1. H at an interstitial site near the interface between the WSe2 monolayer and its amorphous HfO2 overlayer, 0.4 Å into the monolayer WSe2 from interface 1, bonded to 1 O at charge +1, bonded to 1 Hf at charge -1: HSE06+D3(BJ) (remark: one site in one model; its depth differs with its charge) net spin moment, q = -1 0.00 μB, H–Hf bond length, the shortest bond of the H atom, in charge state -1 1.869 angstrom, IAO charge of the H atom, charge state -1 -0.34 e
2. melt-quenched amorphous InGaZnO4 (quench rate 270 K/ps), O atom (bonded to 3 Ga; 2.92 Å from the defect) at an O vacancy (charge +2; the missing O was bonded to 1 In, 2 Ga and 1 Zn; nearest metals Ga at 2.1 Å, In at 2.2 Å, Ga at 2.3 Å, Zn at 2.4 Å and Ga at 3.6 Å): r2SCAN (remark: not checked against measurements; a learned potential made the glass; without the cell's charged background, about 0.2 eV higher per unit of positive charge; with the core hole its sign may differ) O 1s binding energy shift in the initial-state approximation, relative to the O mean in the pristine film 0.72 eV, initial-state oxygen 1s core-electron binding energy minus that of the same atom without the defect 0.53 eV
3. the gas-phase dissociative electron attachment e⁻ + RuF2(CO) → RuF(CO) + F⁻: B2GP-PLYP-D3(BJ)//ωB97X-D3(BJ) (remark: not checked against measurements) thermochemical onset at 0 K 0.78 eV
4. zinc-blende SiGe (F-43m), interstitial Fe, an ordered alloy, in its lowest form at each charge: r2SCAN (remark: not checked against measurements) triply degenerate eigenvalue of the elastic dipole tensor (q = 0, > 0 for dilatation of the crystal) 1.2 eV
5. adlayer of dmap on Ni-terminated δ-Ni2Si(100) (axes b < a < c), 1.57 nm² cell, dmap: 1-dimethylamino-2-propoxide: rev-vdW-DF2 work function Φ at 2.5 nm⁻² 2.85 eV, layer-averaged Bader charge of the adsorbates at a surface density of 2.5 nm⁻² -0.75 e, work function Φ at 3.2 nm⁻² 2.87 eV, layer-averaged Bader charge of the adsorbates at a surface density of 3.2 nm⁻² -0.76 e
6. N2H4* + Br* → NH2NH* + HBr* on W(110): rev-vdW-DF2 (remark: not checked against measurements) reaction energy with each species adsorbed separately 1.17 eV
7. CH2Br⁺ + F dissociation pathway of isolated CH2FBr⁺: ωB97M-V//ωB97X-D3(BJ) (remark: not checked against measurements) dissociation energy D_0 2.56 eV
8. RhBr2⁻(g) → RhBr(g) + Br⁻(g): ωB97M-V//ωB97X-D3(BJ) (remark: not checked against measurements) dissociation energy D_0 2.70 eV
9. gas-phase reaction Al(CH3)ClI → Al(CH3)I + Cl: a collision-limit estimate on ωB97M(2)//PBE0-D3(BJ) with Lindemann falloff (remark: not checked against measurements) log10 of the upper limit to the rate constant in s⁻¹ at 300 °C in 100 Pa of N2 -28.4
10. fluorinated rutile SnO2(110), with 4.7 terminal F and 4.7 bridging F per nm², band of the Sn-F stretch of F bonded to Sn (6 modes per cell), 1.3 nm² cell: rev-vdW-DF2 bond length averaged over the stretching bonds 1.922 angstrom
11. gas-phase reaction [InCl2(OMe)]2 → 2 InCl2(OMe): PBE0-D3(BJ) (remark: not checked against measurements) ΔH_diss at 298 K 225.9 kJ mol⁻¹, ΔS(298 K, 1 bar) for the reaction 208 J/(mol K)
12. 4H-SiC (P63mc), O on C's site next to interstitial H, 4H polytype, charge -1, C1 symmetry, local vibrational mode: the 3rd highest of 4, a bend or wag of H across its bonds to Si and Si: r2SCAN harmonic frequency 1221 cm^-1
13. gas-phase reaction WOI2 → WOI + I: ωB97M-V//PBE0-D3(BJ) (remark: not checked against measurements) ΔH_rxn at 298 K 309.4 kJ mol⁻¹
14. gas-phase dissociative ionization e⁻ + AlH(SMe) → AlH⁺ + SMe + 2 e⁻: r²SCAN-D4//ωB97X-D3(BJ) (remark: not checked against measurements) thermochemical onset at 0 K 10.67 eV
15. a single Cu adatom on one layer of pseudomorphic Ti on Ta(110): r²SCAN+rVV10 (remark: not checked against measurements; the added element's arrangement is assumed) E_d (hopping, easiest direction) 0.274 eV
16. first TS of the aqueous Si(OSiH3)(OH)F-OSiH3 + HF reaction (Si-O bond breaking, cluster model of SiO2), 3 further explicit waters, etchant at 1 mol/L, associative path; at this point: Si-F forms and 2 H transfers: B3LYP-D4/C-PCM Si-O bond distance (bond to the leaving group) 1.624 angstrom, absolute value of the imaginary frequency 198 cm^-1, silicon–fluorine separation along the forming bond 2.225 angstrom, attack angle relative to the bond to the leaving group 82 degrees
17. gas-phase dissociative electron attachment e⁻ + BH(OMe) → BH⁻ + OCH3: B2GP-PLYP-D3(BJ)//ωB97X-D3(BJ) (remark: not checked against measurements) thermochemical onset at 0 K 5.06 eV
18. gaseous LiH, name: lithium hydride: CCSD(T)//ωB97X-D3(BJ) (remark: not checked against measurements) vertical IP 8.01 eV, adiabatic IE to a weakly bound cationic complex of fragments 7.66 eV, EA_vert 0.30 eV
19. zinc-blende GaP (F-43m), In on Ga's site, neutral: HSE06 (partly with r²SCAN force constants) + T-matrix and Boltzmann transport (remark: the same calculation in r2SCAN missed its lab check) defect concentration giving Δκ_L/κ_L,0 = −10% at room temperature 4e+18 cm⁻³, defect concentration giving Δκ_L/κ_L,0 = −50% at room temperature 8.7e+19 cm⁻³
20. ReLu2C2 (No. 62), r2SCAN-optimized geometry with lattice parameters b < a < c: r²SCAN + Boltzmann transport with a constant mean free path (remark: this method missed its lab check) Hall carrier density at 295 K from the absolute value of the average Hall coefficient 1.71 ×10²² cm⁻³, Hall mobility at 295 K divided by the mean free path in nm 1.48 cm²/(V s)
21. Si2N2O (No. 36), defect pair of a substitutional carbon impurity at the nitrogen site and an oxygen monovacancy, charge 0, spin 1/2, about C1 symmetry, nucleus: Si with 1 O at 1.63 Å, 2 N at 1.72 Å and 1 C at 1.82 Å, 1.82 Å from the atom with the most spin: r²SCAN on HSE06 geometries net spin within the atom's Voronoi cell 0.010 electrons
22. BN (F-43m), C on B's site, charge -1, atom: N with 1 C at 1.48 Å and 3 B at 1.54 Å, 1.5 Å from the defect: PBEsol ΔSCF on r²SCAN geometries (remark: such values missed their lab check) E_B(N 1s) − E_B(N 1s, perfect crystal) -0.19 eV
23. SnBr4 adsorbed on the bare (111) facet of Cu, coverage 1.14 per nm², reacted: split into SnBr2 (on Cu) and 2 × Br (on Cu), 2 Br-Sn bonds opened: rev-vdW-DF2 shortest bond length between an Sn atom of the adsorbate and an Cu atom of the surface 2.65 angstrom
24. gaseous GaCl3(py), py: pyridine: PBE0-D3(BJ) magnitude of the dipole moment 8.79 D, energy of the highest occupied molecular orbital -8.34 eV, calculated HOMO-LUMO energy gap 5.78 eV, ZPE correction to the electronic energy 251.0 kJ mol⁻¹, S°(298 K) 455 J/(mol K), harmonic wavenumber of the strongest infrared band 417 cm^-1
25. perovskite BaTiO3 with 1 Ga and 1 Nb both substituting for Ti per 8 formula units, lowest-energy config. found, stress = 0, SG Cm, pseudocubic a ≤ b ≤ c: PBEsol on r²SCAN+rVV10 geometries (remark: not checked against measurements) average BEC of O along a -3.02 e, avg. O Born effective charge (BEC, bb component) -3.02 e, mean oxygen Born dynamical charge along c -2.91 e
26. CHNH2(a) → CHNH(a) + H(a) on RhAl(110)-Al/Rh: rev-vdW-DF2 (remark: not checked against measurements) reaction energy with each species adsorbed separately -0.40 eV
27. amorphous In-Ga-Zn oxide (In:Ga:Zn = 2:1:2), O atom (bonded to 3 In and 1 Ga at 2.09 to 2.27 Å), defect-free, quenched sample 1: r2SCAN (remark: such values missed their lab check; a learned potential made the glass) ¹⁷O quadrupolar coupling constant C_Q 3.88 MHz, EFG asymmetry parameter η 0.28
28. gas-phase ion-pair formation e⁻ + B(SiMe3)Cl2 → B(SiMe3)Cl⁺ + Cl⁻ + e⁻: PBE0-D3(BJ)//ωB97X-D3(BJ) (remark: not checked against measurements) thermochemical onset at 0 K 7.90 eV
29. ZrO2 (No. 137), chromium interstitial: HSE06 shortest Cr–O bond length, q = +5 1.78 angstrom, shortest Cr–O bond length, q = +4 1.79 angstrom, shortest Cr–O bond length, q = +3 1.93 angstrom, shortest Cr–O bond length, q = +2 1.95 angstrom, shortest Cr–O bond length, q = +1 2.03 angstrom, shortest Cr–O bond length, q = 0 2.03 angstrom
30. elementary step cyclo[CCHCH(O)CHCH]* → cyclo[CCCH(O)CHCH]* + H* on the Mo(321) surface: harmonic transition-state theory on rev-vdW-DF2 (remark: this method missed its lab check on barriers) log₁₀ of the forward rate constant k_f (s⁻¹) at 200 °C 11.2, log₁₀ of the forward rate constant k_f (s⁻¹) at 300 °C 11.7, log₁₀ of the forward rate constant k_f (s⁻¹) at 400 °C 12.0, log10(k_rev/s⁻¹) at 300 °C, per site at unit coverages 3.4
31. Bi adatom on freestanding monolayer 1T-SnS2: r²SCAN+rVV10 (remark: a further charge may be stable) stable charge state at midgap Fermi level 1 e
32. adsorbate-free Co (0001) facet, surface Co atom (bonded to 9 Co, and to Al of the adsorbate; level with the adsorbate-free surface's top heavy atom; one of 3 alike) beside reacted AlCl3 (split into AlCl (on Co) and 2 × Cl (on Co)), surface coverage 1.19 nm⁻²: r²SCAN+rVV10 (remark: other products may be lower) minimum bond distance r_min(Co–Co) 2.37 angstrom, maximum Co–Co bond length 2.51 angstrom, bond length between surface Co and adsorbate Al 2.36 angstrom